GGA-PBEsol gives Cs2TiBr4Cl2 (I4/mmm) an ε(0) of 8.